Simulation summary

We ran r²SCAN on Al1 Ru2 Si1 Y1 (No. 107) and found that its density is 6.645 g cm⁻³, its mean NN distance is 2.522 Å, its lattice parameter along the a axis is 4.306 Å, its unit-cell parameter c is 9.329 Å and its ⟨d⟩ from the Al site to its 5 NNs is 2.471 Å.
We ran r²SCAN on Ca1 Ga2 O4 (No. 63) and found that its density is 5.580 g cm⁻³, its mean NN distance is 2.000 Å, its lattice parameter along the a axis is 3.017 Å, its b lattice parameter is 9.825 Å, its unit-cell parameter c is 9.779 Å and its ⟨d⟩ from the Ga site to its 6 NNs is 2.029 Å.
When As1 Co3 Mg2 (No. 166) is calculated with r²SCAN, the density is 6.192 g cm⁻³, the mean NN distance is 2.501 Å, the lattice parameter along the a axis is 4.973 Å, the unit-cell parameter c is 11.28 Å and the ⟨d⟩ from the Co site to its 12 NNs is 2.634 Å.
When Cu2 O2 Pb1 Se2 Sr1 (No. 156) is calculated with r²SCAN+rVV10, the density is 6.540 g cm⁻³, the mean NN distance is 2.149 Å, the lattice parameter along the a axis is 3.899 Å, the unit-cell parameter c is 11.80 Å and the ⟨d⟩ from the Se site to its 3 NNs is 2.379 Å.
When Ag1 Pd3 Pt1 Sr1 (No. 160) is calculated with r²SCAN, the density is 10.65 g cm⁻³, the mean NN distance is 2.839 Å, the lattice parameter along the a axis is 5.398 Å, the unit-cell parameter c is 13.15 Å, the average distance from Pd to its 6 nearest neighbors is 2.696 Å and the average distance from Pt to its 6 nearest neighbors is 2.690 Å.
When In1 Mn2 Sn1 (No. 123) is calculated with PBEsol (remark: not the ground state), the density is 8.522 g cm⁻³, the mean NN distance is 2.817 Å, the lattice parameter along the a axis is 2.969 Å, the unit-cell parameter c is 7.593 Å and the ⟨d⟩ from the Sn site to its 12 NNs is 2.859 Å.
When YCoSi (P4/nmm) is calculated with r²SCAN, the density is 5.615 g cm⁻³, the mean NN distance is 2.513 Å, the lattice parameter along the a axis is 3.900 Å, the unit-cell parameter c is 6.841 Å and the ⟨d⟩ from the Co site to its 4 NNs is 2.313 Å.
We ran HSE06 on Br1 Cl1 Na2 (No. 123) and found that its density is 2.709 g cm⁻³, its mean NN distance is 2.911 Å, its lattice parameter along the a axis is 4.121 Å, its unit-cell parameter c is 5.822 Å and its ⟨d⟩ from the Na site to its 6 NNs is 2.913 Å.
We ran r²SCAN on Ag1 Na1 Te1 (No. 216) and found that its density is 5.277 g cm⁻³, its mean NN distance is 2.978 Å, its lattice parameter along the a axis is 6.878 Å and its ⟨d⟩ from the Ag site to its 4 NNs is 2.978 Å.
We ran r²SCAN on Ca2 In3 Mg1 Zn4 (No. 21) and found that its density is 5.313 g cm⁻³, its mean NN distance is 2.728 Å, its lattice parameter along the a axis is 6.232 Å, its b lattice parameter is 11.47 Å, its unit-cell parameter c is 6.211 Å and its average distance from Mg to its 8 nearest neighbors is 2.931 Å.
We ran r²SCAN on Ag1 Ba2 Bi2 Li1 (No. 187) and found that its density is 6.685 g cm⁻³, its mean NN distance is 3.153 Å, its lattice parameter along the a axis is 4.991 Å, its unit-cell parameter c is 9.298 Å and its ⟨d⟩ from the Bi site to its 3 NNs is 2.882 Å.
We ran r²SCAN on Al1 C1 V2 (No. 166) and found that its density is 4.845 g cm⁻³, its mean NN distance is 2.198 Å, its lattice parameter along the a axis is 2.894 Å, its unit-cell parameter c is 19.98 Å and its ⟨d⟩ from the Al site to its 12 NNs is 2.838 Å. Experiment gives Al1 C1 V2 (211 MAX phase, P63/mmc) a density of 4.82 g/cm³ (theoretical density from lattice parameters).
We ran r²SCAN+D3(BJ) on Au1 H4 N1 S4 W1 (No. 82) and found that its density is 4.895 g cm⁻³, its mean NN distance is 1.703 Å, its lattice parameter along the a axis is 7.932 Å, its unit-cell parameter c is 5.684 Å and its ⟨d⟩ from the Au site to its 4 NNs is 2.490 Å.
We ran r²SCAN on Cd1 Ti8 Zn1 (No. 65) and found that its density is 5.418 g cm⁻³, its mean NN distance is 2.875 Å, its lattice parameter along the a axis is 4.066 Å, its b lattice parameter is 20.79 Å, its unit-cell parameter c is 4.066 Å and its average distance from Zn to its 12 nearest neighbors is 2.910 Å.
We ran r²SCAN on Be2Si2Bi3Sb (C2) and found that its density is 6.436 g cm⁻³, its mean NN distance is 2.515 Å, its lattice parameter along the a axis is 13.35 Å, its b lattice parameter is 5.970 Å, its unit-cell parameter c is 5.948 Å and its angle β between the conventional lattice vectors a and c is 116.4 degrees.
When WAl3 (P4/mmm) is calculated with r²SCAN, the density is 7.071 g cm⁻³, the mean NN distance is 2.746 Å, the lattice parameter along the a axis is 2.746 Å, the unit-cell parameter c is 8.245 Å and the ⟨d⟩ from the W site to its 12 NNs is 2.788 Å.
We ran r²SCAN on Be1 Cd2 S3 (No. 36) and found that its density is 4.350 g cm⁻³, its mean NN distance is 2.258 Å, its lattice parameter along the a axis is 11.75 Å, its b lattice parameter is 6.797 Å, its unit-cell parameter c is 6.312 Å and its ⟨d⟩ from the Be site to its 4 NNs is 2.130 Å.
We ran PBEsol on B2 Y1 (No. 139) and found that its density is 4.080 g cm⁻³, its mean NN distance is 1.878 Å, its lattice parameter along the a axis is 3.682 Å, its unit-cell parameter c is 6.635 Å and its average first-shell bond length around the B site is 1.544 Å. Experiment gives B2 Y1 (AlB2 type, P6/mmm) a density of 5.07 g/cm³ (calculated from lattice constants, X-ray density).
We ran r²SCAN on Lu1 Na1 Po1 Te1 (No. 160) (superlattice period 1 + 1) and found that its density is 6.972 g cm⁻³, its mean NN distance is 3.112 Å, its lattice parameter along the a axis is 4.399 Å, its unit-cell parameter c is 22.79 Å, its average distance from Po to its 6 nearest neighbors is 3.206 Å and its average distance from Te to its 6 nearest neighbors is 3.142 Å.
We ran r²SCAN on Ta4 W1 (No. 166) and found that its density is 17.19 g cm⁻³, its mean NN distance is 2.790 Å, its lattice parameter along the a axis is 4.627 Å, its unit-cell parameter c is 14.19 Å and its ⟨d⟩ from the W site to its 8 NNs is 2.808 Å.
We ran r²SCAN on Cd1 O3 Si1 (No. 148) and found that its density is 6.014 g cm⁻³, its mean NN distance is 1.868 Å, its lattice parameter along the a axis is 4.885 Å, its unit-cell parameter c is 15.11 Å and its ⟨d⟩ from the Cd site to its 3 NNs is 2.185 Å. In the lab, Cd1 O3 Si1 (orthorhombic) shows a density of 4.93 g/cm³ (298 K).
We ran PBEsol on CaPbS2 (C2/m) and found that its density is 5.343 g cm⁻³, its mean NN distance is 2.841 Å, its lattice parameter along the a axis is 17.80 Å, its b lattice parameter is 4.069 Å, its unit-cell parameter c is 8.227 Å and its angle β between the conventional lattice vectors a and c is 103.0 degrees.
We ran HSE06 on Rb3K2AgBiSb (R3m) and found that its density is 3.913 g cm⁻³, its mean NN distance is 3.342 Å, its lattice parameter along the a axis is 6.177 Å, its unit-cell parameter c is 29.79 Å, its mean nearest-neighbour distance of Sb is 2.691 Å and its mean nearest-neighbour distance of Bi is 2.777 Å.
When Cu2 Mo1 Ti1 (No. 44) is calculated with r²SCAN, the density is 8.174 g cm⁻³, the mean NN distance is 2.638 Å, the lattice parameter along the a axis is 3.727 Å, the b lattice parameter is 3.734 Å, the unit-cell parameter c is 7.910 Å and the ⟨d⟩ from the Cu site to its 12 NNs is 2.691 Å.